DFT results

r2SCAN run on bcc elemental tantalum, dilute Sc dopant finished: heat of solution of Sc on Ta's site = 0.93 eV, heat of solution of Sc on Ta's site at saturation = 0.93 eV, change of volume by one atom of Sc on Ta's site = 3.7 Å³